According to PBEsol, Ca4PtAu in P4/mmm (remark: without LO-TO splitting) has a highest optical phonon frequency at Γ of 215 1/cm.
According to PBEsol, a thin film exposing the (001) face of NiHfAs2 (~13 Å thick, indexed on the ordered crystal's axes, outermost As replaced by Sb) has a WF of 4.50 eV.